With r2SCAN meta-GGA, we obtain for the (011) surface of Ca2Pt [Pnma] a work function of 2.74 eV.

With DFT (PBEsol), we obtain for Rh4Pd2Pt [R-3m] a bulk modulus of 265 GPa.

With HSE06+D3, we obtain for LuAlTe3 [Pnma] a magnetic moment of 0.00 μB/atom.

Calculations on the (0001) surface of Ca5Sb4O15 [P-3c1] (slab: large) with the study of adsorption in HSE06+D4 (starting from r2SCAN's structures) yield an adsorption energy of OH by HSE06+D4 of 1.99 eV.